DFT results

Q: What does r²SCAN give for Ag2HgS2Se2Sn (space group C2)?
A: The density is 5.958 g/cm³, the mean distance to the nearest neighbour is 2.516 Å, the lattice constant a is 8.341 Å, the lattice constant b is 12.12 Å, the lattice constant c is 8.347 Å and the β of the conventional cell is 90.19 °.

Q: What does GGA-PBEsol give for Co2NiPdSn4 (space group Amm2)?
A: The density is 9.435 g/cm³, the mean distance to the nearest neighbour is 2.582 Å, the lattice constant a is 3.974 Å, the lattice constant b is 6.517 Å, the lattice constant c is 10.30 Å and the mean distance from the Sn site to its 12 nearest neighbours is 2.943 Å.

Q: What does r²SCAN give for MgZnSiO4 (space group Cm)?
A: The density is 4.229 g/cm³, the mean distance to the nearest neighbour is 1.826 Å, the lattice constant a is 10.81 Å, the lattice constant b is 2.909 Å, the lattice constant c is 4.881 Å and the β of the conventional cell is 111.5 °.

Task: estimate the GGA-PBEsol result for Al2Co2FePtTi2 (space group P-4m2).
Answer: density 8.489 g/cm³, mean distance to the nearest neighbour 2.514 Å, lattice constant a 4.053 Å, lattice constant c 6.175 Å and mean distance from the Pt site to its 8 nearest neighbours 2.598 Å

Task: estimate the GGA-PBEsol result for Ga4Mn (space group Im-3m) (ε_biax = +2% in the (110) plane) (remark: not the ground state).
Answer: density 6.438 g/cm³, mean distance to the nearest neighbour 2.405 Å, shortest distance from Mn to its first shell of neighbours 2.385 Å, longest distance from Mn to its first shell of neighbours 2.434 Å and strain normal to the (110) plane -1.133 %

Q: What does r²SCAN give for MoTa2Ti (space group P4/mmm)?
A: The density is 12.22 g/cm³, the mean distance to the nearest neighbour is 2.788 Å, the lattice constant a is 3.226 Å, the lattice constant c is 6.603 Å and the shortest distance from Mo to another atom is 2.759 Å.

Task: estimate the r2SCAN+D3(BJ) result for Se6SnTi2 (space group C2/m).
Answer: density 5.268 g/cm³, mean distance to the nearest neighbour 2.558 Å, lattice constant a 16.35 Å, lattice constant b 3.652 Å, lattice constant c 7.524 Å and β of the conventional cell 105.0 °

Q: What does r2SCAN+D3(BJ) give for C5H13O3P (space group P21/c) (2 GPa)?
A: The density is 1.522 g/cm³, the mean distance to the nearest neighbour is 1.135 Å, the shortest distance from H to its first shell of neighbours is 1.017 Å, the longest distance from H to its first shell of neighbours is 1.094 Å and the change in volume is -13.65 %.

Task: estimate the r²SCAN result for CLiNO (space group R3m).
Answer: density 1.888 g/cm³, mean distance to the nearest neighbour 1.431 Å, lattice constant a 3.236 Å, lattice constant c 14.25 Å and mean distance from the Li site to its 6 nearest neighbours 2.210 Å

Q: What does HSE give for HgSe3Zn2 (space group P1)?
A: The density is 6.923 g/cm³, the mean distance to the nearest neighbour is 2.484 Å, the lattice constant a is 4.058 Å, the lattice constant b is 7.213 Å, the lattice constant c is 10.10 Å and the mean distance from the Se site to its first shell of neighbours is 2.539 Å.

Q: What does GGA-PBEsol give for LaMgBi2 (space group I4/mmm)?
A: The density is 8.294 g/cm³, the mean distance to the nearest neighbour is 3.160 Å, the lattice constant a is 4.610 Å, the lattice constant c is 21.90 Å and the mean distance from the La site to its 12 nearest neighbours is 3.540 Å.

Q: What does r²SCAN give for ZnS (space group Pm-3m)?
A: The density is 5.052 g/cm³, the mean distance to the nearest neighbour is 2.750 Å, the lattice constant a is 3.176 Å and the mean distance from the Zn site to its 8 nearest neighbours is 2.750 Å.
In the lab, ZnS (wurtzite, P63mc) shows a density of 4.1 g/cm³ (300 K).

Q: What does r²SCAN give for Ru3V (space group Pm-3m)?
A: The density is 10.93 g/cm³, the mean distance to the nearest neighbour is 2.669 Å, the lattice constant a is 3.775 Å and the mean distance from the Ru site to its 12 nearest neighbours is 2.669 Å.

Task: estimate the GGA-PBEsol result for LiGaS2 (lithium thiogallate) (space group Pmn21).
Answer: density 2.883 g/cm³ and mean distance to the nearest neighbour 2.261 Å
Experimentally, LiGaS2 (Pna21) has a density of 2.94 g/cm³ (calculated X-ray density).

Task: estimate the HSE result for GaInN6Y4 (space group C2/m).
Answer: density 6.446 g/cm³, mean distance to the nearest neighbour 2.319 Å, lattice constant a 5.873 Å, lattice constant b 9.940 Å, lattice constant c 5.870 Å and β of the conventional cell 110.2 °

Task: estimate the r2SCAN+rVV10 result for Hf2NbSe3Te3 (space group P3m1).
Answer: density 7.391 g/cm³, mean distance to the nearest neighbour 2.739 Å, lattice constant a 3.756 Å, lattice constant c 19.66 Å and mean distance from the Nb site to its 6 nearest neighbours 2.735 Å

Task: estimate the HSE result for Lu2NiO4 (space group Fmmm).
Answer: density 9.697 g/cm³, mean distance to the nearest neighbour 2.001 Å, lattice constant a 5.302 Å, lattice constant b 5.302 Å, lattice constant c 11.52 Å and mean distance from the Lu site to its 9 nearest neighbours 2.519 Å

Task: estimate the r2SCAN+D3(BJ) result for AsBrSe (space group P3m1).
Answer: density 5.039 g/cm³, mean distance to the nearest neighbour 2.675 Å, lattice constant a 3.761 Å, lattice constant c 6.290 Å and mean distance from the As site to its 6 nearest neighbours 2.714 Å

Task: estimate the GGA-PBEsol result for CsPdRbSi2 (space group P3m1).
Answer: density 3.037 g/cm³, mean distance to the nearest neighbour 2.721 Å, lattice constant a 6.001 Å, lattice constant c 6.680 Å and mean distance from the Si site to its first shell of neighbours 2.128 Å

Task: estimate the r²SCAN result for MgTiO3 (magnesium titanate) (space group I4/m).
Answer: density 2.967 g/cm³, mean distance to the nearest neighbour 1.868 Å, lattice constant a 12.96 Å, lattice constant c 3.201 Å and mean distance from the Mg site to its 5 nearest neighbours 2.081 Å
In experiments on MgTiO3 (R-3), the density is 3.85 g/cm³.

Task: estimate the r²SCAN result for Ca3CdO (space group Pm-3m).
Answer: density 3.575 g/cm³, mean distance to the nearest neighbour 2.637 Å, lattice constant a 4.870 Å and mean distance from the Cd site to its 12 nearest neighbours 3.444 Å

Task: estimate the GGA-PBEsol result for NbIrCo6 (space group P4/mmm).
Answer: density 11.64 g/cm³, mean distance to the nearest neighbour 2.503 Å, lattice constant a 3.565 Å, lattice constant c 7.171 Å and mean distance from the Nb site to its 12 nearest neighbours 2.546 Å

Q: What does GGA-PBEsol give for Co3MnNi3Pt (space group P4mm)?
A: The density is 11.07 g/cm³, the mean distance to the nearest neighbour is 2.448 Å, the lattice constant a is 3.578 Å, the lattice constant c is 7.065 Å and the mean distance from the Ni site to its 12 nearest neighbours is 2.502 Å.

Task: estimate the r²SCAN result for Cd8SeTe7 (space group Pmm2).
Answer: density 5.644 g/cm³, mean distance to the nearest neighbour 2.794 Å, lattice constant a 4.604 Å, lattice constant b 9.210 Å and mean distance from the Cd site to its 4 nearest neighbours 2.818 Å